First-principles data

DFT-HSE06 predicts that Ba2TiMoO6 (space group I4/mmm) has an electronic density of states near the Fermi level (within about 0.4 eV) of 0.289 states/eV per atom.
DFT-PBEsol predicts that a neutral fluorine monovacancy in YBiO2F2 (space group P-4m2) (24-atom cell, from the pure elements) has an E_form of 5.12 eV.